According to DFT-r2SCAN, a Ga atom (bonded to 5 O; 3.38 Å from the defect) at an O vacancy (charge +2; the missing O was bonded to 2 Ga and 1 Zn; nearest metals Ga at 1.6 Å, Ga at 2.4 Å, Zn at 2.8 Å, Ga at 3.4 Å and Ga at 3.6 Å) in amorphous gallium-zinc oxide (5:1 Ga:Zn) (remark: not checked against measurements; a learned potential made the glass; without the cell's charged background, about 0.2 eV higher per unit of positive charge; with the core hole its sign may differ) has an initial-state Ga 1s core-level shift (CLS) from the mean Ga binding energy in the defect-free film of 0.08 eV and an initial-state chemical shift of the Ga 1s XPS binding energy from the same atom's defect-free value of 0.23 eV.
According to DFT-r2SCAN, a Ga atom (bonded to 4 O; 3.85 Å from the defect) at an O vacancy (charge 0; the missing O was bonded to 2 Ga and 1 Zn; nearest metals Zn at 1.5 Å, Ga at 1.9 Å, Ga at 2.4 Å, Ga at 2.9 Å and Zn at 3.2 Å) in amorphous Ga-Zn oxide (Ga:Zn = 1:2) (remark: not checked against measurements; a learned potential made the glass; includes a lasting rearrangement of the glass; with the core hole its sign may differ) has an initial-state Ga 1s core-level shift (CLS) from the mean Ga binding energy in the defect-free film of 0.50 eV and an initial-state chemical shift of the Ga 1s XPS binding energy from the same atom's defect-free value of 0.24 eV.
According to DFT-r2SCAN, a Ga atom (bonded to 4 O; 3.11 Å from the defect) at an O vacancy with one H 4.0 Å away (charge +1; as H on metal; the missing O was bonded to 1 In and 2 Zn; the metals nearest to the vacant site are Zn at 1.8 Å, In at 2.2 Å, Zn at 2.3 Å, In at 2.8 Å and Ga at 3.1 Å) in a-InGaZnO4 (cooling rate 270 K/ps) (remark: not checked against measurements; a learned potential made the glass; includes a lasting rearrangement of the glass; without the cell's charged background, about 0.2 eV higher per unit of positive charge; with the core hole its sign may differ) has an initial-state Ga 1s core-level shift (CLS) from the mean Ga binding energy in the defect-free film of 0.01 eV and an initial-state chemical shift of the Ga 1s XPS binding energy from the same atom's defect-free value of 0.51 eV.
At the DFT-r2SCAN level, a Ga atom (bonded to 6 O; 3.63 Å from the defect) at an O vacancy (charge 0; the missing O was bonded to 2 Ga and 2 Zn; nearest metals Ga at 1.6 Å, Ga at 1.8 Å, Zn at 2.5 Å, Zn at 2.6 Å and Zn at 2.8 Å) in amorphous gallium-zinc oxide (2:1 Ga:Zn) (remark: not checked against measurements; a learned potential made the glass; with the core hole its sign may differ) shows an initial-state Ga 1s core-level shift (CLS) from the mean Ga binding energy in the defect-free film of -0.51 eV and an initial-state chemical shift of the Ga 1s XPS binding energy from the same atom's defect-free value of -0.06 eV.